fluorinated (-111)-oriented slab of monoclinic HfO$_{2}$ with 18.3 × 10¹⁴ fluorine atoms per cm², reaction Hf* + 4 F* + 3 SiBr4(g) → Hf vacancy + HfFBr3(g) + 3 SiFBr3(g) at a top Hf atom (originally bonded to 6 F; already out on the surface, 6.3 Å from its lattice site), with surface reconstruction, 1.31 nm² surface cell
functional: HSE06-D3(BJ)//r²SCAN+rVV10
remark: r2SCAN+rVV10 missed its lab check on which materials etch; the surface has many rebuilt forms, and lower ones may exist; the surface is metastable, as it has a lower form
overall energy of reaction per atom etched: 1.57 eV

α-AlF3(11-20), reaction Al* + 3 F* + 2 HBr(g) → Al vacancy + AlFBr2(g) + 2 HF(g) at a top Al atom (originally bonded to 5 F), 1.39 nm² cell
functional: r²SCAN+rVV10
remark: this method missed its lab check on which materials etch
overall energy of reaction per atom etched: 4.72 eV

bulk ScF$_{3}$ crystal [Pm-3m], etch reaction ScF3(s) + DME(g) → ScF3(DME)(g) (DME = 1,2-dimethoxyethane)
functional: HSE06-D3(BJ)//r²SCAN+rVV10
remark: only r2SCAN+rVV10 has a lab check's verdict
overall energy of reaction per atom etched: 1.86 eV

β-ZrF$_{4}$(100) plus one ZrF$_{4}$ formula unit, reaction Zr* + 4 F* + 3 Si(CH3)3(OCH3)(g) → ZrF(OCH3)3(g) + 3 SiF(CH3)3(g) at the added Zr atom (originally bonded to 6 F), surface area of 1.54 nm² per cell
functional: RPBE//r²SCAN+rVV10
remark: r2SCAN+rVV10 missed its lab check on which materials etch
overall energy of reaction per atom etched: -0.56 eV

bulk SnF$_{4}$ crystal [I4/mmm], etch reaction SnF4(s) + 4 CF3COOH(g) → Sn(CF3COO)4(g) + 4 HF(g)
functional: RPBE//r²SCAN+rVV10
remark: only r2SCAN+rVV10 has a lab check's verdict
overall energy of reaction per atom etched: 0.90 eV

GaF3(01-12) at its fivefold site, reaction Ga* + 3 F* + 3 Hacnac(g) → Ga vacancy + Ga(acnac)3(g) + 3 HF(g) (acnac = 4-iminopent-2-en-2-olate) at a top Ga atom (originally bonded to 5 F), 2.01 nm² cell
functional: RPBE//r²SCAN+rVV10
remark: r2SCAN+rVV10 missed its lab check on which materials etch
overall energy of reaction per atom etched: 2.61 eV

amorphous ZrF$_{4}$ (a-ZrF$_{4}$), reaction Zr* + 4 F* + 4 SiH4(g) → Zr vacancy + ZrH4(g) + 4 SiH3F(g) at a top Zr atom (originally bonded to 6 F), surface area of 1.39 nm² per cell
functional: RPBE//r²SCAN+rVV10
remark: r2SCAN+rVV10 missed its lab check on which materials etch; one site of one small amorphous model
overall energy of reaction per atom etched: 6.56 eV